Computed values

PBEsol+DMFT run on ZrVSe4 (zirconium vanadium selenide) (P2/m), 2D slab, N = 2 layers finished: largest lasting moment of a d shell in the paramagnet = 1.144 μB, largest instantaneous moment of a d shell = 2.042 μB, mass enhancement of the quasiparticles = 1.987
PBEsol+DMFT run on ZrPd3 intermetallic (I4/mmm), (100) face, slab thickness = 7.9 Å finished: largest lasting moment of a d shell in the paramagnet = 0.015 μB, largest instantaneous moment of a d shell = 0.743 μB, mass enhancement of the quasiparticles = 1.009
PBEsol+DMFT run on YNiZn3 intermetallic (P2_1/m), (010) face, slab thickness = 8.0 Å finished: largest lasting moment of a d shell in the paramagnet = 0.044 μB, largest instantaneous moment of a d shell = 0.914 μB, mass enhancement of the quasiparticles = 1.073
PBEsol+DMFT run on rhombohedral CuLaO3, substitutional manganese on the copper site, substitution level 1/8 finished: largest lasting moment of a d shell in the paramagnet = 2.996 μB, largest instantaneous moment of a d shell = 3.210 μB
PBEsol+DMFT run on NiCuTe (nickel copper telluride), slab model of the (001) surface, ca. 12 Å thick, in the ordered crystal's own setting, outermost Cu sites occupied by Ag finished: largest lasting moment of a d shell in the paramagnet = 0.125 μB, largest instantaneous moment of a d shell = 0.937 μB, mass enhancement of the quasiparticles = 1.364
PBEsol+DMFT run on Nb2Cu intermetallic, slab model of the (001) surface, ~9 Å thick, outermost Nb replaced by Cr finished: largest lasting moment of a d shell in the paramagnet = 2.833 μB, largest instantaneous moment of a d shell = 3.311 μB
PBEsol+DMFT run on lithium cobalt phosphate (C2/c), neutral missing oxygen atom (3-fold site), simulation box of 42 atoms finished: largest lasting moment of a d shell in the paramagnet = 2.892 μB, largest instantaneous moment of a d shell = 2.912 μB
PBEsol+DMFT run on K2NiF4-type VSr2O4, substitutional ruthenium on the vanadium site, substitution level 1/5 finished: largest lasting moment of a d shell in the paramagnet = 0.496 μB, largest instantaneous moment of a d shell = 1.507 μB
PBEsol+DMFT run on tungsten diboride (R-3m), substitutional titanium on the tungsten site, x_Ti = 12.5% finished: largest lasting moment of a d shell in the paramagnet = 0.081 μB, largest instantaneous moment of a d shell = 1.557 μB
PBEsol+DMFT run on NbNiGe (niobium nickel germanide) (Pnma), (100) face, slab thickness = 6.2 Å finished: largest lasting moment of a d shell in the paramagnet = 0.344 μB, largest instantaneous moment of a d shell = 1.819 μB, mass enhancement of the quasiparticles = 1.266
PBEsol+DMFT run on barium iron niobate (Fm-3m), neutral missing niobium atom, simulation box of 40 atoms (remark: not the ground state) finished: largest lasting moment of a d shell in the paramagnet = 4.048 μB, largest instantaneous moment of a d shell = 4.170 μB
PBEsol+DMFT run on MnFe8Pt3 intermetallic (Cmmm), neutral missing platinum atom (next to 10 Fe and 2 Mn), simulation box of 24 atoms (remark: not the ground state) finished: largest lasting moment of a d shell in the paramagnet = 3.430 μB, largest instantaneous moment of a d shell = 3.631 μB
PBEsol+DMFT run on A15 RhCr3, substitutional iron on the chromium site, substitution level 1/24 finished: largest lasting moment of a d shell in the paramagnet = 0.824 μB, largest instantaneous moment of a d shell = 2.139 μB
PBEsol+DMFT run on CoPt2Ni2 intermetallic (I4mm), neutral platinum-on-cobalt antisite, simulation box of 25 atoms finished: largest lasting moment of a d shell in the paramagnet = 1.379 μB, largest instantaneous moment of a d shell = 1.819 μB
PBEsol+DMFT run on HfNiGe (hafnium nickel germanide) (P6_3mc) finished: largest lasting moment of a d shell in the paramagnet = 0.017 μB, largest instantaneous moment of a d shell = 1.012 μB, mass enhancement of the quasiparticles = 1.116
PBEsol+DMFT run on pentavanadium octasulfide (C2/m), substitutional lutetium on the vanadium site (site 3 of 3), substitution level 1/10 finished: largest lasting moment of a d shell in the paramagnet = 2.177 μB, largest instantaneous moment of a d shell = 2.546 μB
PBEsol+DMFT run on Mn2FeCo5B4 (manganese iron cobalt boride) (Cm), neutral missing cobalt atom (site 2 of 5), simulation box of 36 atoms finished: largest lasting moment of a d shell in the paramagnet = 1.549 μB, largest instantaneous moment of a d shell = 2.414 μB
PBEsol+DMFT run on rhombohedral aluminum carbide (R-3m), substitutional vanadium on the aluminum site (4-fold site), substitution level 1/36 finished: largest lasting moment of a d shell in the paramagnet = 1.808 μB, largest instantaneous moment of a d shell = 2.289 μB
PBEsol+DMFT run on CoV intermetallic (Pm-3m) finished: largest lasting moment of a d shell in the paramagnet = 0.822 μB, largest instantaneous moment of a d shell = 1.986 μB
PBEsol+DMFT run on CoAl3 intermetallic (P-3m1), neutral missing aluminum atom (3-fold site), simulation box of 36 atoms finished: largest lasting moment of a d shell in the paramagnet = 0.391 μB, largest instantaneous moment of a d shell = 1.427 μB
PBEsol+DMFT run on ScMnGe (scandium manganese germanide) (P-62m), (10-10) face, slab thickness = 11.3 Å finished: largest lasting moment of a d shell in the paramagnet = 3.180 μB, largest instantaneous moment of a d shell = 3.413 μB
PBEsol+DMFT run on cobalt phosphosulfide (Pmn2_1), neutral sulfur-on-phosphorus antisite, simulation box of 24 atoms finished: largest lasting moment of a d shell in the paramagnet = 0.213 μB, largest instantaneous moment of a d shell = 1.312 μB
PBEsol+DMFT run on Ti3InN2 (P63/mmc), neutral In vacancy, 48-atom cell finished: largest lasting moment of a d shell in the paramagnet = 0.174 μB, largest instantaneous moment of a d shell = 1.536 μB
PBEsol+DMFT run on Y3Fe4Ga4 intermetallic (I-43m), (001) face, slab thickness = 10.9 Å finished: largest lasting moment of a d shell in the paramagnet = 1.322 μB, largest instantaneous moment of a d shell = 2.138 μB, mass enhancement of the quasiparticles = 2.022